Calculated properties

- Al diffusion along the coincidence interface of Rh(111) with Al-terminated α-Al2O3(0001), coincidence-site match of 3:1 surface cells, θ = 30°, Al₂O₃ strain -2.2%, -2.2%: RPBE (remark: the same calculation in r2SCAN missed its lab check; an idealized interface; the cell's two interfaces act on each other across the thin layer) migration barrier of the pair of substitutional Al and a vacancy on Rh sites (along [-101]) 1.36 eV, migration barrier of the pair of substitutional Al and a vacancy on Rh sites (along [1-21]) 1.36 eV, migration barrier of the Al interstitial or interstitialcy (along [-101]) 1.49 eV, migration barrier of the Al interstitial or interstitialcy (along [1-21]) 1.49 eV
- Al diffusion along the Σ7 (321)[-111] symmetric tilt grain boundary in fcc Rh: RPBE (remark: the same calculation in r2SCAN missed its lab check) migration barrier of the pair of substitutional Al and a vacancy on Rh sites (along [-111]) 0.90 eV, migration barrier of the pair of substitutional Al and a vacancy on Rh sites (along [1-45]) 0.90 eV, migration barrier of the Al interstitial or interstitialcy (along [-111]) 1.55 eV, migration barrier of the Al interstitial or interstitialcy (along [1-45]) 1.88 eV